First-principles data

Calculations on MgCu2Ga3 [#71] with r²SCAN yield a density of 6.43 g/cm³, an energy above competing phases of 57 meV/atom, a cohesive energy of 3.12 eV/atom and a states at Fermi level of 0.28 per eV per atom.
With PBEsol, we obtain for Ag2HgSnSe4 [Pmn21] a shear modulus of 13 GPa and a Young's modulus of 37 GPa.
Calculations on Cu2GeTe2Se [#9] with r²SCAN yield a formation energy of -0.15 eV/atom.
Calculations on NdNi2Si [#63] with r²SCAN yield a bulk modulus of 123 GPa.
With optB86b-vdW, we obtain for Na2Pb3S4 [#166] a density of 5.82 g/cm³ and an energy above competing phases of 23 meV/atom.
Calculations on Li8BiMg48Sc7O64 [I4/mmm] with r²SCAN yield a formation energy of -2.98 eV/atom.
Calculations on the La2Rh2In(021) surface [#15] with r²SCAN yield a work function of 3.11 eV.
Calculations on Ca3Pt2Ga [#227] with PBEsol yield a net magnetic moment of 0.08 μB/atom.
Calculations on CaLa2Sb2 [#127] with r²SCAN yield a volume of 32.6 Å³/atom.
With r²SCAN, we obtain for the IrSi64(02-21) surface [#166] a work function of 4.62 eV.
Calculations on Rb2GeTe3O12 [#166] with a fit to the RPA's screening (on r2SCAN's bands) yield an inverse range of the screening of 1.37 Å⁻¹.
Calculations on arsenic triselenide [#166] with r2SCAN+D4 yield a net magnetic moment of 0.00 μB/atom.
Calculations on the SrLaNi8B2(0001) surface [#191] (NSP calculation) with r²SCAN yield a surface energy of 1.83 J/m2.
With r²SCAN, we obtain for La9Ni2In3 [#164] a shear modulus of 18 GPa and a Young's modulus of 45 GPa.
With r²SCAN, we obtain for Gd3NCl6 [#2] (remark: the magnetic order is undecided) a largest atomic moment of 6.85 μB, a magnetisation of 0.00 T and a lead of parallel spins over the best other order of -2 meV per magnetic atom.
With r²SCAN, we obtain for Ca3Pt4Cd8 [#225] a density of 9.62 g/cm³, an energy above competing phases of 9 meV/atom, a cohesive energy of 3.07 eV/atom and a states at Fermi level of 0.45 per eV per atom.